## CuCo2Y2 (Immm), (013) surface
r2SCAN results
workfunction: 3.29 eV

## SnCa2Ge2 (P4/mbm), (211) surface
r2SCAN results
workfunction: 3.66 eV

## Heusler InZrPd2, (110) surface
r2SCAN results
workfunction: 4.04 eV

## InY2 (P63/mmc), (11-20) surface
r2SCAN results
workfunction: 3.39 eV

## AlFe5Si4 (P4/mmm), (110) surface, spin polarisation off
PBEsol results
workfunction: 5.00 eV

## rubidium manganate (Pnma), (001) surface
r2SCAN results
workfunction: 3.48 eV

## Zn3Au2Ba (C2/m), (001) surface
r2SCAN results
workfunction: 2.00 eV

## Nb2TiC2 (R-3m), (01-15) surface
r2SCAN results
workfunction: 4.27 eV

## Ni2Co2MgY (Imm2), (110) surface
r2SCAN results
workfunction: 3.98 eV

## GaSc16Ge7Se32 (P-43m), (100) surface
PBEsol results
workfunction: 4.37 eV

## K3Hg8In3 (Immm), (012) surface
r2SCAN+rVV10 results
workfunction: 3.38 eV

## Ca8N5 (F-43m), (100) surface
r2SCAN+rVV10 results
workfunction: 2.66 eV

## AlPtCa (Pnma), (112) surface
r2SCAN results
workfunction: 3.41 eV

## MoSi (P4/nmm), (110) surface
PBEsol results
workfunction: 4.57 eV

## RhSi (P21/c), (10-2) surface
r2SCAN results
workfunction: 4.80 eV

## GaCo5Sc2B2 (P4/mbm), (201) surface
r2SCAN results
workfunction: 4.14 eV